{"compound": "Ge3O4", "space_group": "Pbam", "system": "(1 0 0) surface, GeO termination above O", "method": "DFT (r2SCAN)", "outward relaxation of surface O atoms relative to the slab center [Å]": -0.02, "outward relaxation of surface Ge atoms relative to the slab center [Å]": -0.52}